r2SCAN+SOC predicts that Mo substituting for W (next to 8 V) in V5W4 in P-3m1 (1 in 16) has a density of electronic states g(E) within roughly 0.4 eV on either side of the Fermi level of 0.967 states/eV per atom.

GGA-PBEsol gives orthorhombic iron tetraboride a Debye temperature from elastic constants of 1117 K.

r2SCAN+rVV10 predicts that a nanosheet of Hf$_3$SeTe$_7$Zr has an ionization energy of 4.88 eV.

HSE predicts that Se$_5$Tl$_2$ (110) in C2/m (12.3 Å film) has a calculated smallest direct gap of 1.528 eV.

r2SCAN+D4+SOC predicts that radium fluoride in Fm-3m has a calculated smallest direct gap of 6.707 eV.

SCAN+rVV10 gives a sheet of Sn2S3Se in P-1 (1 layer) an ionization energy of 6.81 eV.

r²SCAN predicts that a neutral Sb-on-Ir antisite defect (next to 6 La and 3 Sb) in IrLaSb in P31m (27-atom cell) has an average outward displacement of the defect's nearest neighbors of 0.131 Å and a largest displacement of a host atom of 0.497 Å.

LDA predicts that NiPtZn$_3$ (001) in C2/c (8.6 Å film) has a density of electronic states g(E) within roughly 0.2 eV on either side of the Fermi level of 0.399 states/eV per atom.